Calculated properties

cubic YPo (space group Fm-3m, cubic), neutral vacancy on the Y sublattice, 32-atom cell, Y-rich | vdW-DF2 (remark: doubtful: it includes the strain energy of another functional's geometry) | energy of formation -1.07 eV
monoclinic ordered Hf0.75Ti0.25S0.5Se1.5 (space group C2/m, monoclinic), neutral Se on the S site, 36-atom cell, from the pure elements | rVV10 | energy of formation 0.60 eV
monoclinic BeZnSe2 (space group Cm, monoclinic), neutral native Se interstitial, 32-atom cell, from the pure elements | r2SCAN+D4 (remark: doubtful: it includes the strain energy of another functional's geometry) | energy of formation 2.53 eV
MgY3Sc3Se8 (space group R-3m), neutral C interstitial, 30-atom cell, from the pure elements | HSE06 hybrid DFT (remark: doubtful: it includes the strain energy of another functional's geometry) | energy of formation 2.80 eV